Simulation summary

Calculations on RhGeTe (space group Pbca, no. 61) with r2SCAN yield a Rh 4d orbital occupancy per atom of 8.3, a centroid of the occupied Rh 4d PDOS (E_VBM = 0) of -2.63 eV, a Ge 4s orbital occupancy per atom of 1.5, a centroid of the occupied Ge 4s PDOS (E_VBM = 0) of -8.13 eV, a Ge 4p orbital occupancy per atom of 2.5 and a centroid of the occupied Ge 4p PDOS (E_VBM = 0) of -3.09 eV.

Calculations on BaSrPdAu (space group Amm2, no. 38) with r2SCAN yield a Ba 5p orbital occupancy per atom of 6.0, an occupied Ba 5p band center relative to the Fermi level of -14.06 eV, a Pd 4d orbital occupancy per atom of 9.7, an occupied Pd 4d band center relative to the Fermi level of -2.51 eV, an Au 5d orbital occupancy per atom of 9.8 and an occupied Au 5d band center relative to the Fermi level of -4.79 eV.

Calculations on AgIr₄S₈ (space group C2/m, no. 12) with r2SCAN yield an Ag 4d orbital occupancy per atom of 9.8, an occupied Ag 4d band center relative to the Fermi level of -3.45 eV, an Ir 5d orbital occupancy per atom of 7.5, an occupied Ir 5d band center relative to the Fermi level of -3.19 eV, a S 3p orbital occupancy per atom of 4.4 and an occupied S 3p band center relative to the Fermi level of -4.36 eV.

Calculations on Ru₂IrGa₄ (space group I4/mmm, no. 139) with r2SCAN yield a Ga 4p orbital occupancy per atom of 2.0 and an occupied Ga 4p band center relative to the Fermi level of -4.35 eV.

Calculations on CsAl₂P₅O₁₆ (space group Pc, no. 7) with r2SCAN yield an O 2p orbital occupancy per atom of 5.0 and a centroid of the occupied O 2p PDOS (E_VBM = 0) of -3.22 eV.

Calculations on LaAu₂Al₃ (space group C2/m, no. 12) with r2SCAN yield an Al 3p orbital occupancy per atom of 2.3 and an occupied Al 3p band center relative to the Fermi level of -3.42 eV.

With r2SCAN, we obtain for La5CoAg2 (space group Pbam) a La 5d orbital occupancy per atom of 2.3, an occupied La 5d band center relative to the Fermi level of -1.36 eV, a La 4f orbital occupancy per atom of 0.1, an occupied La 4f band center relative to the Fermi level of -1.25 eV, a Co 3d orbital occupancy per atom of 7.9 and an occupied Co 3d band center relative to the Fermi level of -1.81 eV.

With r2SCAN, we obtain for Sb₂(PO₄)₃ (space group R-3, no. 148) a Sb 5s orbital occupancy per atom of 1.0, a centroid of the occupied Sb 5s PDOS (E_VBM = 0) of -9.40 eV, a Sb 5p orbital occupancy per atom of 1.1, a centroid of the occupied Sb 5p PDOS (E_VBM = 0) of -8.37 eV, a P 3p orbital occupancy per atom of 1.0 and a centroid of the occupied P 3p PDOS (E_VBM = 0) of -7.37 eV.